| Crystal | Space group | Theory | Calculated band gap [eV] |
|---|---|---|---|
| Mo6Nb5Ta | Immm | r²SCAN-L | 0.00 |